GaN (P63mc) with Bi on 6.25% of the N sites (2.7×10²¹ cm⁻³), periodic array of neutral dopants, at the undoped r2SCAN lattice, no spin-orbit coupling | TASK on r2SCAN geometries (remark: not checked against measurements) | calculated mean energy of the lowest dopant-induced gap band relative to the valence-band maximum 0.57 eV | calculated impurity band bottom of the lowest in-gap band, above the VBM -0.06 eV | calculated maximum energy of the lowest defect band in the gap above the valence band edge 0.91 eV | filling fraction of the lowest-lying in-gap impurity band 100 % | percentage of the lowest impurity band in the gap residing on Bi 34 % | share on Bi's neighbours of the lowest impurity band in the gap 26 %